Computed values

* Cp/Rh(100), slab cell with a surface area of 1.82 nm²: rev-vdW-DF2 (remark: not checked against measurements; at best metastable in rev-vdW-DF2; a forced packing, past saturation) mean formation energy per adsorbate (4.4 per nm², against CH4(g) and H2(g)) 4.62 eV